First-principles data

monoclinic SrGe7N10 [#7] by r²SCAN + SOC → r2SCAN gap with the coupling 2.79 eV